First-principles data

Q: What does HSE06 on r²SCAN geometries give for a Zn atom (bonded to 5 O; 3.13 Å from the defect) at interstitial H (charge +1; as a hydroxyl; nearest metals Ga at 2.5 Å, Ga at 2.6 Å, In at 2.6 Å, Ga at 2.9 Å and Zn at 3.1 Å) in am-InGaZnO4 (remark: such values missed their lab check; a learned potential made the glass)?
A: The ⁶⁷Zn quadrupole coupling constant (C_Q) is 30.0 MHz.